DFT results

Mn5Tl2Se6 (space group #22)
functional: r²SCAN
maximum local magnetic moment: 4.17 μB
volume magnetization μ0M: 0.16 T
magnetic energy difference ΔE = E_other − EFM (lowest-energy other order): -338 meV per magnetic atom

FeGaSb2 (space group I-42d)
functional: r²SCAN
maximum local magnetic moment: 3.31 μB
volume magnetization μ0M: 0.00 T
magnetic energy difference ΔE = E_other − EFM (lowest-energy other order): -279 meV per magnetic atom